First-principles data

formula, space group, case, method, remark, result
substitutional Ag on the S site in freestanding 2H-MoS2 monolayer, -, -, HSE, not checked against measurements, formation energy when neutral (from fcc Ag and α-S) 3.21 eV
wurtzite aluminium nitride, -, "complex formed by an Al monovacancy and a substitutional C impurity at the N site, charge -1, spin 1/2, about Cs symmetry, nucleus: N with 3 Al at 1.87 to 1.89 Å, with the most spin", r2SCAN on HSE06 geometries, this charge is never the stable one; in a test radical the isotropic part was over 25% off the all-electron value, isotropic hyperfine parameter A_iso of ¹⁴N 50.1 MHz; ¹⁴N anisotropic hyperfine constant b (A∥ = a + 2b) 34.4 MHz
"single Zr adatom on suspended graphene with a tetravacancy made by removing one C atom and its three neighbours, each of its 6 edge atoms terminated by one H", -, -, RPBE on r2SCAN+rVV10 geometries, the same calculation in r2SCAN+rVV10 missed its lab check, "binding strength at the deepest site, measured from the isolated atom (positive if bound) 3.18 eV; energy of the transition state for crossing the sheet, with the free atom as zero -2.69 eV; energy relative to an adatom on the pristine sheet at its deepest site -1.79 eV; saddle-point energy for permeation through the sheet, relative to an adatom on the pristine sheet -1.31 eV"
"a 3-atom Al cluster on bare TiN(111), ending in Ti", -, lowest flat-lying form, GGA-PBEsol, the slab's magnetism may be an artefact, d_min(Al-Al) in the cluster 2.66 angstrom; d_min(Ti_surf) 2.68 angstrom; sum of the Bader charges of the cluster atoms -1.26 e; net spin magnetisation of the cluster by Hirshfeld partitioning 0.0 μ_B; adhesion energy relative to the free cluster frozen in its supported geometry (positive = bound) 8.57 eV
otherwise H-covered 4H-SiC(0001) with bilayer steps, -, "reaction SiHCl(g) → SiHCl* (addition to dangling bonds; the Si atom bridges the two sites) at an atom of a step's edge and a top atom bonded to it (bare C and bare Si), 2.62 nm² cell", ωB97M-V//r2SCAN+rVV10, not checked against measurements, "overall reaction energy, from the separated reactants to the product -2.90 eV"
polar o-HfO2 co-doped on the cation sublattice with In (3.12%) and Ta (3.12%), -, "cell and ions relaxed to zero stress, single Hf30InTaO64 SQS cell, single-domain state, 1 along the long axis, 3 along P measured from the fluorite phase", r2SCAN+rVV10, not checked against measurements, piezoelectric tensor component e33 -1.40 C/m²; piezoelectric tensor component e31 -1.69 C/m²; piezoelectric tensor component e32 -1.45 C/m²; piezoelectric tensor component e15 -0.24 C/m²; piezoelectric tensor component e24 0.63 C/m²
clean (110) surface of molybdenum, -, "reaction MoCl5 → MoCl4* + Cl* at a full inhibitor layer of ethanol (bound by EtOH → C2H5O* + ½ H2; 5.9 per nm²), surface cell area 1.54 nm², p = 10 Pa", transition-state theory on r2SCAN+rVV10, "not checked against measurements; an upper limit; the inhibitors move aside, over an unknown barrier; with estimated vibrations", log10 of the fraction of impinging molecules that react at 400 °C 0.0
cyclo[CH2CH2CH2CHCH] adsorbed on Al-terminated Al3Ta(110), -, -, RPBE//rev-vdW-DF2, the same calculation in rev-vdW-DF2 missed its lab check, "energy of adsorption (negative = exothermic) 0.24 eV; formation energy (reference species: CH4(g), H2(g)) 5.61 eV"
magnesium monoxide (MgO), Fm-3m, "complex formed by a substitutional Na impurity at the Mg site and a substitutional B impurity at the Mg site, charge 0, Cs symmetry, local vibrational mode: the 4th highest of 4", r²SCAN, "its lab check passed, but had no case like this", change in harmonic wavenumber when the defect's boron-11 atom is replaced by boron-10 21.7 1/cm
diamond (carbon), -, substitutional Br, r2SCAN with HSE06 band edges, -, q_max (stable charge states) 3 e; lowest stable charge state q -1 e
aqueous [Sr(C2H3O2)(H2O)8]⁺, -, "capped square antiprismatic, singlet, ligand bound by 1 carboxyl O; ligand, in any protonation state: acetate", B3LYP-D4/C-PCM with no outer waters, -, r(O–H) for the most positive H 0.970 angstrom; vibrational ZPE 627.2 kJ mol⁻¹; coordination number of the Sr center 9
gaseous RuO3F2, -, name: difluorotrioxoruthenium, B2GP-PLYP-D3(BJ)//ωB97X-D3(BJ), not checked against measurements; spin-contaminated, adiabatic ionization energy (AIE) including structural rearrangement of the cation 10.17 eV; vertical electron affinity EA_v 4.13 eV
"clean (010)-oriented NiSi surface (Pnma convention, b shorter than a and c)", -, "surface Si atom (bonded to 4 Ni and Si, and to C of the adsorbate; level with the adsorbate-free surface's top heavy atom; one of 2 alike) beside reacted hexafluorobutadiene (split into C4F5 (on Ni and Si) and F (on Si)), coverage = 0.89/nm2", r2SCAN ΔSCF on r2SCAN+rVV10 geometries, "its lab check passed, but had no case like this; the thin slab distorts; the surface is metastable, as it has a lower form; other products may be lower", Si 2p3/2 core-level binding energy relative to E_F (calibrated against one experimental peak) 99.08 eV; XPS chemical shift of Si 2p3/2 from the substrate component -0.49 eV; initial-state contribution to the Si 2p3/2 core-level shift relative to the substrate peak -0.50 eV; screening component of the substrate-referenced silicon 2p3/2 binding-energy shift 0.01 eV
rutile TiO2 with 1 Ti replaced by La and 1 interstitial hydrogen in a supercell of 16 formula units, -, "most stable configuration found, cell and ions fully relaxed, P1 symmetry, ideal rutile axes (a ≤ b)", PBEsol on r2SCAN+rVV10 geometries, not checked against measurements; the rutile cell is partly reconstructed; the rutile cell can't hold a distortion that may lower it, average Born effective charge of Ti along the a axis 5.90 e; average Z*_bb(Ti) 5.93 e; ⟨Z*_cc⟩ of Ti 7.12 e; average Born effective charge of La along the a axis 4.49 e; average Z*_bb(La) 4.47 e; ⟨Z*_cc⟩ of La 5.13 e
"hydroxylated α-cristobalite SiO2(101) (4.9 OH/nm², single silanols)", -, "etch step (*CH2)2(*O)SiF + HCl(g) → (*CH2)2SiClF + *OH (HCl breaking the Si-O back bond; CH2 in place of two of the site's O neighbours), supercell cross-section 1.63 nm²", r2SCAN+rVV10, the saddle covers only a later part of the step; the saddle covers only part of the step; charges from the smooth valence density, q_Bader(TS) summed over the atoms from the gas -0.02 e
monoclinic HfO2, P21/c, "As on Hf's site, charge -1, no free-carrier scattering, 1e20 defects/cm³, averaged over directions", PBEsol (partly with r2SCAN force constants) + T-matrix and Boltzmann transport, the same calculation in r2SCAN missed its lab check on dopants that give free carriers; the defect's scattering is probably a little low; the host's anharmonic force constants fit less well than usual, 200 K lattice thermal conductivity 18.8 W m⁻¹ K⁻¹; 400 K lattice thermal conductivity 8.90 W m⁻¹ K⁻¹; 600 K lattice thermal conductivity 6.05 W m⁻¹ K⁻¹